DFT results

When SrCaAlNbO6 in F-43m is calculated with HSE06, the volume is 11.5 Å³ per atom.
When La4Pd2Zn2BC in I4/mmm (+2.4% uniaxial strain along [100], other dimensions held) is calculated with HSE06, the density of states within about 0.2 eV of the Fermi level is 0.480 states/eV per atom, the energy relative to the unstrained cell is 3.969 meV/atom and the uniaxial stress, positive in tension is 2.203 GPa.
When Ta5W in C2/m is calculated with HSE06, the density of states within about 0.2 eV of the Fermi level is 0.874 states/eV per atom.
When lithium zirconate in Cmmm is calculated with TPSS, the volume is 10.8 Å³ per atom.
When Si2N2O in Cmc21 (-4.5% biaxial strain in the (010) plane, other dimensions held) is calculated with PBEsol, the computed smallest direct gap is 5.814 eV.
We ran PET-OMAD-S (machine-learned potential) on ZnTlAlS4 in I-4 and found that its formation energy is -0.66 eV per atom.
When RbBaHgBi in F-43m is calculated with PET-MAD-S 1.6 (machine-learned potential) (remark: without LO-TO splitting), the highest zone-center phonon frequency is 88 cm⁻¹.
We ran HSE06 on K2Na2HfTe4 in C222 and found that its formation energy is -1.06 eV per atom.